Compound & Case & Functional & Remark & ΔE$_B$(Ga 2p) with respect to the pristine-film Ga average [eV] \\
\hline
a-InGaZnO$_4$ (cooling rate 3 K/ps) & Ga atom (with a share of the trapped electrons; neighbours O at 1.86, 1.90 and 1.97 Å; nearest metal In at 2.72 Å; 3.58 Å from the defect) at interstitial H (charge -1; as a hydroxyl; nearest metals Ga at 2.6 Å, Ga at 2.6 Å, Zn at 3.1 Å, Zn at 3.1 Å and Zn at 3.2 Å) & LAK ΔSCF on r²SCAN geometries & not checked against measurements; a learned potential made the glass; metals trap two of the electrons, and in HSE06 such forms are almost never as stable as charge +1; includes a lasting rearrangement of the glass; without the cell's charged background, about 0.2 eV higher per unit of positive charge & -0.23 \\